Computed values

crystal, space group, method, remark, result
CaCuNiF6, P4_2nm, r2SCAN+U, -, average QTAIM atomic volume of Ca 11.5 Å³; average QTAIM atomic volume of Cu 9.0 Å³; average QTAIM atomic volume of Ni 9.0 Å³; average QTAIM atomic volume of F 13.9 Å³
ZrNb4Mo5, P4/mmm, r²SCAN, -, reflectance (λ = 450 nm) 55 %; reflectance (λ = 550 nm) 55 %; reflectance (λ = 633 nm) 58 %; reflectance (λ = 650 nm) 59 %
Pd5AgAu4, P4/mmm, r²SCAN, "metallic, and in good metals electrons carry most of the heat", B/G 3.81; longitudinal wave velocity 3.87 km/s; speed of sound (transverse waves) 1.71 km/s; average sound velocity 1.93 km/s; TD 227 K; theoretical minimum κL 0.64 W m⁻¹ K⁻¹
Ti5NiPd4, P4/mmm, r²SCAN, -, average QTAIM atomic volume of Ti 10.7 Å³; average QTAIM atomic volume of Ni 16.7 Å³; average QTAIM atomic volume of Pd 20.0 Å³
YSc2IrO8, Cmmm, r²SCAN, -, D(EF) 0.18 per eV per atom
TlRu(SO4)2, C2/m, r²SCAN, -, average QTAIM atomic volume of Tl 30.6 Å³; average QTAIM atomic volume of Ru 11.9 Å³; average QTAIM atomic volume of S 3.7 Å³; average QTAIM atomic volume of O 14.7 Å³
KLi3Cu4F12, C2/m, r2SCAN+U, -, E_hull 31 meV/atom; ρ_calc 4.09 g/cm3
Ba2TeS, Pmmn, r2SCAN+rVV10, -, E_hull 40 meV/atom; energy of cohesion 4.75 eV per atom; ρ_calc 4.77 g/cm3; formation energy per atom including spin-orbit coupling -2.239 eV per atom
Na2NdDyS4, P2/m, r²SCAN, -, conduction-band effective mass along b 0.51 mₑ; electron effective mass me* along the a direction 0.52 mₑ; electron effective mass perpendicular to the ab plane 0.78 mₑ
Na6CrP4, P6_3mc, r²SCAN, -, per-atom electron population of the occupied Cr(3d) states 5.2; centre of gravity of the occupied Cr 3d states with respect to the top of the valence band -2.42 eV; per-atom electron population of the occupied P(3p) states 4.2; centre of gravity of the occupied P 3p states with respect to the top of the valence band -1.78 eV
AgMnTe3, C2/c, r2SCAN+rVV10, -, avg. Bader charge (Ag) 0.15 e; avg. Bader charge (Mn) 0.92 e; avg. Bader charge (Te) -0.36 e
MgRuGa2, P21/c, r²SCAN, -, unscreened intraband plasma energy 2.00 eV; minimum unscreened plasma energy over polarizations 1.50 eV; energy of the lowest-lying plasmon 16.22 eV; solar absorptivity of the opaque material 51 %; VLT (10 nm film) 29 %; width of the energy range where the principal components of Re ε differ in sign 0.00 eV
RhIr2Ga3, P4/mmm, r²SCAN, -, volume 13.7 Å³ per atom
LaYPd4Si4, P4/mmm, r²SCAN, -, C11 210 GPa; C12 72.7 GPa; C13 110 GPa; C33 213 GPa; C44 69.9 GPa; C66 46.4 GPa
Cd2SbBr, I-42d, r2SCAN+rVV10, -, average electron effective mass 0.11 mₑ
KPr(SO4)2, P-1, r2SCAN shifted to the HSE06 gap, 4f levels left out, direct optical absorption onset E_onset at 1 μm⁻¹ 7.56 eV; computed onset–gap separation (E_onset − E_gap) 0.09 eV; direct optical absorption onset E_onset at 10 μm⁻¹ 7.80 eV; absorption coefficient at 589 nm from direct transitions 0.00 per μm; maximum theoretical PV efficiency for a 0.5-micrometer-thick absorber (direct absorption only) 0.0 %